Computed values

formula & symmetry & observed & method & result \\
\hline
NiCsI3 & P6_3/mmc, hexagonal & - & DFT-r2SCAN & ρ_calc 4.93 g/cm³; energy above the convex hull of competing phases -1 meV atom⁻¹; E_coh per atom 2.74 eV atom⁻¹ \\
K2PdAs2 & Cmcm & - & r2SCAN+rVV10 & ρ_calc 4.05 g/cm³; energy above the convex hull of competing phases -68 meV atom⁻¹; E_coh per atom 3.09 eV atom⁻¹ \\
CaMg3C4O12 & R-3, rhombohedral & CaMg3C4O12 (huntite, R32): density 2.875 g/cm³ (X-ray density from cell) & DFT-r2SCAN & ρ_calc 2.94 g/cm³; energy above the convex hull of competing phases 4 meV atom⁻¹; E_coh per atom 5.85 eV atom⁻¹ \\
Bi2Pt3S2 & I2_13, cubic & - & DFT-PBEsol & ρ_calc 11.88 g/cm³; energy above the convex hull of competing phases 23 meV atom⁻¹; density of states at the Fermi level 0.20 per eV per atom \\
ZrTi3N3 & R3m & - & DFT-r2SCAN & ρ_calc 5.69 g/cm³; energy above the convex hull of competing phases 96 meV atom⁻¹; E_coh per atom 6.54 eV atom⁻¹; density of states at the Fermi level 0.33 per eV per atom \\
In4S & I4/m & - & r2SCAN+rVV10 & ρ_calc 6.73 g/cm³; energy above the convex hull of competing phases 145 meV atom⁻¹; E_coh per atom 2.87 eV atom⁻¹; density of states at the Fermi level 0.42 per eV per atom \\
V4SrBaN8 & P-31m, trigonal & - & DFT-r2SCAN & ρ_calc 4.35 g/cm³; energy above the convex hull of competing phases -34 meV atom⁻¹; E_coh per atom 5.54 eV atom⁻¹ \\
Al3Ca3N5 & P-1, triclinic & - & DFT-r2SCAN & ρ_calc 3.10 g/cm³; energy above the convex hull of competing phases -6 meV atom⁻¹; E_coh per atom 5.12 eV atom⁻¹ \\
Nd5Se7 & C2/m, monoclinic & - & DFT-r2SCAN & ρ_calc 6.14 g/cm³; energy above the convex hull of competing phases 15 meV atom⁻¹; density of states at the Fermi level 0.13 per eV per atom \\
La2Sn2O7 (lanthanum stannate) & Fd-3m, cubic & - & DFT-r2SCAN & ρ_calc 6.75 g/cm³; energy above the convex hull of competing phases -120 meV atom⁻¹; E_coh per atom 5.90 eV atom⁻¹ \\
Ga3InO6 & P-1, triclinic & - & r2SCAN+rVV10 & ρ_calc 6.19 g/cm³; energy above the convex hull of competing phases 16 meV atom⁻¹; E_coh per atom 4.96 eV atom⁻¹ \\
Zn2NI & Pnma, orthorhombic & - & DFT-r2SCAN & ρ_calc 5.69 g/cm³; energy above the convex hull of competing phases -57 meV atom⁻¹; E_coh per atom 2.59 eV atom⁻¹ \\